Simulation summary

hybrid DFT (HSE06) gives VPtAl2 (space group P4/mmm) a bulk modulus of 182 GPa. PET-MAD-S 1.6 (machine-learned potential) predicts that ZrTa2NbB4 (space group Pmm2) has a formation enthalpy of -0.85 eV per atom. LDA+SOC predicts that BaPtF₆ (space group R3̄m, #166) (remark: doubtful) has a mh* (harmonic average over directions) of 8.548 m₀. DFT (PBEsol) gives ScAg₅ (space group P4/mmm, #123) a mean atomic volume of 17.5 A^3/atom. DFT (PBEsol) gives BaCaAg2As2 (space group P-3m1) (-2% biaxial strain in the (11-20) plane) a mean atomic volume of 23.3 A^3/atom. hybrid DFT (HSE06) predicts that NiAsTe (space group Pmn2₁, #31) has a formation enthalpy of -0.23 eV per atom. hybrid DFT (HSE06) gives V₃Mo₅ (space group P4/mmm, #123) a N(E) within ~0.2 eV of EF of 0.462 states/eV per atom. BLYP predicts that Li₂RbPSe₂S₂ (space group Fmm2, #42) has an average high-frequency dielectric constant of 4.295 and a long-wavelength refractive index n∞ averaged over polarisation directions of 2.072.